{"compound": "lead tin sulfide (Pb₃Sn₂S₅)", "space_group": "C2/m", "system": "(010) surface plane, 6.3 Å slab", "method": "DFT-PBE", "surface energy [J m⁻²]": 0.48}
{"compound": "cubic SrTiO3", "space_group": "Pm-3m", "system": "Ni substituting for Ti, 1 in 8", "method": "DFT-r2SCAN", "remark": "doubtful: it includes the strain energy of another functional's geometry", "substitution energy E_sub [eV]": 8.42}
{"compound": "titanium tin oxide (TiSnO₄)", "space_group": "Cmmm", "system": "(100) surface plane, 10.0 Å slab", "method": "DFT-PBEsol", "ionization potential (IP) [eV]": 7.55}
{"compound": "Al4In2PAs5", "space_group": "Pm", "method": "PET-MAD-S 1.6 (machine-learned potential)", "formation enthalpy [eV per atom]": -0.53}
{"compound": "wurtzite AlP", "space_group": "P63mc", "system": "(10-10) surface, 16.7 Å film", "method": "AM05", "ionization potential (IP) [eV]": 5.45}
{"compound": "PdNiGeSi(100) surface", "space_group": "Pmn2₁", "system": "3.4 Å slab", "method": "DFT-r2SCAN", "remark": "doubtful: it includes the strain energy of another functional's geometry", "surface energy [J m⁻²]": 1.33}
{"compound": "fluorite-type SrCl₂", "space_group": "Fm3̄m", "system": "neutral Cl vacancy defect, 24 atoms/cell", "method": "DFT-PBEsol", "total magnetization of the cell [μB]": 1, "largest on-site spin moment [μB]": 0.027}
{"compound": "strontium vanadium nitride (SrVN₂)", "space_group": "P2₁/c", "system": "(010) surface plane, 3.7 Å slab", "method": "MS2", "work function Φ [eV]": 1.54}